First-principles data

compound; system; method; remark; core-level C 1s binding-energy shift (relative to C bonded to 3 H and Si in gaseous SiMe3(NC4H8)) [eV]
a-SiO2 with OH coverage of 4.1 nm⁻²; "C atom (in C6H14NSi; bonded to 3 H and Si; one of 2 alike) of the adsorbed product of the step O-H* + SiMe3(NC4H8) → O-SiMe2(NC4H8)* + CH4, coverage 0.69 × 10¹⁴ cm⁻²"; HSE06 ΔSCF on r²SCAN+rVV10 geometries; "not checked against measurements; one small patch, and a learned potential made the glass; the surface is metastable, as it has a lower form; the product may have lower forms"; 0.30